[r2SCAN+rVV10] ZrSn2Se6 in P-3m1, #164: me* = 0.46 mₑ
[DFT-LDA] CrMoN2 in P4/mmm, #123, P = 6 GPa: net spin moment = 0.44 μ_B/atom
[r2SCAN+D3(BJ)+SOC] C3Cl3BrN2S3 in P2_1/m, #11 (remark: doubtful): orientationally averaged effective hole mass (harmonic average) = 3.450 mₑ
[r2SCAN meta-GGA] TiFePb2O6 in Fm-3m, #225: electronic density of states near the Fermi level (within about 0.2 eV) = 0.162 states/eV per atom, spin polarization near the Fermi level = 93.58 %, largest on-site spin moment = 3.434 μ_B
[MACE-MPA-0+D3(BJ) (machine-learned potential)] LaAgSeTe in R-3m, #166: lowest q = 0 optical phonon frequency ν_opt (minus sign if imaginary) = 15.18 cm-1
[HSE06 hybrid DFT] CdCN2 in R-3m: calculated direct gap Eg,dir = 3.674 eV
[rev-vdW-DF2] Al2Ga2SSe5 in P-3m1: calculated electronic band gap = 0.00 eV
[HSE06 hybrid DFT] Hg4Sn4PNAs6 in P1, #1 (remark: doubtful: the k-points may have missed a band edge, or a crossing of bands): calculated electronic band gap = 0.17 eV
[r2SCAN meta-GGA] SrPtPb in P-6m2, #187: E_f = -0.72 eV atom⁻¹
[DFT (PBEsol)] Co2HfSi2 in I4/mmm, #139, under uniaxial strain of +2% in the [110] direction: electronic density of states near the Fermi level (within about 0.2 eV) = 0.560 states/eV per atom, energy difference ΔE with respect to the unstrained lattice = 4.872 meV/atom, σ (uniaxial, tension positive) = 5.559 GPa
[rVV10] CS2 (carbon disulphide) in Cmce, #64, +3% (010) biaxial strain: V/N = 25.3 Å^3/atom
[MACE-MPA-0 (machine-learned potential)] NaMoIn2F6 in P4/mmm, #123, ordered P4/mmm structure with 67% unlike-atom pairs: energy relative to the Fm-3m ordering = 56.03 meV/atom
[r2SCAN meta-GGA] Pb2Ge3C in Cm, #8: V/N = 24.0 Å^3/atom
[DFT (PBEsol)] NaLaZr2O6 in Pmn2_1, #31: total energy with respect to the R3 structure = -16.27 meV/atom
[rVV10] C2H6N10O2 in P-1, +2% biaxial strain in the (001) plane, other dimensions held: calculated direct gap Eg,dir = 3.218 eV
[DFT (PBEsol)] NbCoGe in Pnma, #62: electronic density of states near the Fermi level (within about 0.4 eV) = 0.610 states/eV per atom